DFT results

Within DFT-r2SCAN, a freestanding NW (wire axis ∥ [2-1-10], D = 1.56 nm) of TaN in P-6m2 (52 atoms per repeat, as Ta26N26) (remark: magnetic here, unlike the bulk, perhaps spuriously; another spin state competes) is found to have a N(E$_{F}$) of 0.223 states/(eV atom).